Calculated properties

With GGA-PBEsol, we obtain for Li$_4$RaSb$_2$ (R$\bar{3}$m, #166) (remark: doubtful) a static ε$_r$ of 19.1. With r²SCAN, we obtain for LuScAs2O8 (I-4m2) a static ε$_r$ of 11.6.